{"compound": "aqueous conversion of [Fe(C2O4)2(H2O)2]²⁻ (octahedral, quintet, ligand bound by 4 carboxyl O) to [Fe(C2O4)2(H2O)3]²⁻ (octahedral, quintet, ligand bound by 3 carboxyl O)", "system": "balanced by liquid water; ligand, in any protonation state: oxalate", "method": "PBE0-D3(BJ)/SMD//B3LYP-D4 with no outer waters", "remark": "not checked against measurements", "standard-state Gibbs free energy change (25 °C) [kJ mol⁻¹]": 28.4}
{"compound": "uncovered (111) face of rhodium", "system": "band of the wag of NH2 bonded to two Rh (2 modes per cell) at the reacting site after the step N2H4 → NH2* + NH2* (N2H4 dissociates at its N-N bond), computational cell 1.0 nm² in area", "method": "r²SCAN+rVV10", "remark": "not checked against measurements; the product may have lower forms", "infrared intensity per cell for polarization perpendicular to the surface [km/mol]": 0.0}